First-principles data

According to MACE-MPA-0 (machine-learned potential), cubic Ni<sub>4</sub>CuIn in F-43m has a shear modulus (Hill average) of 52.55 GPa, a Young's modulus (Hill average) of 141.1 GPa, an elastic constant C11 of 205.5 GPa, an elastic constant C12 of 120.9 GPa, an elastic constant C44 of 60.72 GPa and a Poisson's ratio (Hill average) of 0.342. At the HSE06 hybrid DFT level, monoclinic CaNb<sub>2</sub>S<sub>6</sub> in C2/m (uniaxial ε_[100] = -3%, ε<sub>⊥</sub> = 0) shows a calculated smallest direct gap of 1.784 eV, an energy relative to the unstrained cell of 5.963 meV/atom and a uniaxial stress, positive in tension of -2.357 GPa. At the r2SCAN+rVV10 level, rhombohedral Ag2WBr6 in R-3, no. 148 (-0.75% biaxial strain in the (0001) plane) shows a lattice constant a of 6.853 Å, a lattice constant c of 17.55 Å, a density of 6.133 g/cm³, a mean distance to the nearest neighbour of 2.564 Å, a shortest distance from Br to its first shell of neighbours of 2.519 Å and a strain normal to the (0001) plane of 0.492 %. According to r2SCAN meta-GGA, Pd3Si4 in R-3m has a density of states within about 0.2 eV of the Fermi level of 0.311 states/eV per atom. According to vdW-DF-C09, BaLa2O4 in Cmcm (-0.75% uniaxial strain along [100]) has a mean electron mass of 0.72 electron masses. At the r2SCAN meta-GGA level, C15 PuAl<sub>2</sub> (remark: not the ground state) shows a volume of 20.0 Å³ per atom. According to B1WC, monoclinic ordered Ac<sub>2</sub>Si<sub>0.5</sub>Ge<sub>0.5</sub>I<sub>2</sub> in P2/m has a calculated smallest direct gap of 0.961 eV. At the HSE12s level, orthorhombic Hf<sub>2</sub>PdN in Cmcm shows a calculated band gap of 0.00 eV.